Simulation summary

Q: What does transition-state theory on r²SCAN+rVV10 give for the reaction Ti-O + H2S → Ti-SH + H-O of one molecule with one Ti-O bond in vitreous TiO2 (local geometry of one site picked for low-energy transition and final states: 2.08 Å bond from the attacked Ti (5 O ligands) to the leaving O (bound to 2 Ti, 143° apart)) (remark: not checked against measurements; a learned potential made the glass; other bonds change too; the search is unsure in glasses with a metal; the attacked bond doesn't fully break; includes a lasting rearrangement of the glass; no tunnelling or back reaction)?
A: The log10 of the number of reactions per bond per second at 400 °C when equilibrated with the gas at 1 bar is -1.2 and the log10 of the number of reactions per bond per second at 900 °C when equilibrated with the gas at 1 bar is 1.4.

Task: estimate the transition-state theory on r²SCAN+rVV10 result for the reaction Si-O + H2 → Si-H + H-O of one molecule with one Si-O bond in vitreous Hf2Si2O5N2 (one Si–O site (1.61 Å) chosen for a low transition state, Si attacked and bonded to 3 O and 1 N, O leaving and bonded to 1 Si and 1 Hf at 97° to the bond) (remark: not checked against measurements; a learned potential made the glass; other bonds change too; may be several orders of magnitude too high; the search is unsure in glasses with a metal; the attacked bond doesn't fully break; a higher saddle may lie on the way; no tunnelling or back reaction).
Answer: log10 of the number of reactions per bond per second at 25 °C when equilibrated with the gas at 1 bar -15.8

Q: What does transition-state theory on r²SCAN+rVV10 give for the reaction Si-O + HCl → Si-Cl + H-O of one molecule with one Si-O bond in amorphous HfSiO4 (at one 1.62 Å bond picked as typical, with the attacked Si bonded to 4 O, and the leaving O to 2 Si at an angle of 138° to the bond) (remark: not checked against measurements; a learned potential made the glass; other bonds change too; the search is unsure in glasses with a metal; rough, as the saddle's unstable mode wasn't resolved; the attacked bond doesn't fully break; no tunnelling or back reaction)?
A: The log10 of the number of reactions per bond per second at 400 °C when equilibrated with the gas at 1 bar is -8.6 and the log10 of the number of reactions per bond per second at 900 °C when equilibrated with the gas at 1 bar is -2.7.

Task: estimate the transition-state theory on r²SCAN+rVV10 result for the reaction Ti-O + H2 → Ti-H + H-O of one molecule with one Ti-O bond in vitreous SrTiO3 (at one 1.84 Å bond picked for a low product, with the attacked Ti bonded to 5 O, and the leaving O to 1 Ti and 4 Sr at angles of 89°, 95°, 105° and 159° to the bond) (remark: not checked against measurements; a learned potential made the glass; other bonds change too; may be several orders of magnitude too high; the search is unsure in glasses with a metal; reducing the cations instead may be far more favourable; the attacked bond doesn't fully break; no tunnelling or back reaction).
Answer: log10 of the number of reactions per bond per second at 25 °C when equilibrated with the gas at 1 bar -15.0

Q: What does transition-state theory on r²SCAN+rVV10 give for the reaction Si-O + H2S → Si-SH + H-O of one molecule with one Si-O bond in vitreous La2Si2O7 (scission of a representative 1.66 Å bond, with 4 O around the attacked silicon and 2 Si subtending 118° at the leaving oxygen) (remark: not checked against measurements; a learned potential made the glass; other bonds change too; the search is unsure in glasses with a metal; the highest of 2 saddles; rough, as the saddle's unstable mode wasn't resolved; a higher saddle may lie on the way; no tunnelling or back reaction)?
A: The log10 of the number of reactions per bond per second at 400 °C when equilibrated with the gas at 1 bar is -15.2 and the log10 of the number of reactions per bond per second at 900 °C when equilibrated with the gas at 1 bar is -6.9.

Q: What does transition-state theory on r²SCAN+rVV10 give for the reaction Na-O + H2 → Na-H + H-O of one molecule with one Na-O bond in vitreous Na2Si2O5 (at one 2.41 Å bond picked for a low transition state, with the attacked Na bonded to 4 O, and the leaving O to 1 Si and 4 Na at angles of 76°, 89°, 112° and 137° to the bond) (remark: not checked against measurements; a learned potential made the glass; other bonds change too; the search is unsure in glasses with a metal; no tunnelling or back reaction)?
A: The log10 of the number of reactions per bond per second at 400 °C when equilibrated with the gas at 1 bar is -4.4 and the log10 of the number of reactions per bond per second at 900 °C when equilibrated with the gas at 1 bar is 0.5.

Task: estimate the transition-state theory on r²SCAN+rVV10 result for the reaction Ga-O + NH3 → Ga-NH2 + H-O of one molecule with one Ga-O bond in vitreous InGaZnO4 (one 1.85 Å bond screened for low product energy, nearest neighbours 5 O for the attacked Ga and 1 Ga plus 2 In for the leaving O, whose remaining bonds lie 97° and 150° from this one) (remark: not checked against measurements; a learned potential made the glass; other bonds change too; may be several orders of magnitude too high; the search is unsure in glasses with a metal; the attacked bond doesn't fully break; includes a lasting rearrangement of the glass; no tunnelling or back reaction).
Answer: log10 of the number of reactions per bond per second at 25 °C when equilibrated with the gas at 1 bar -15.8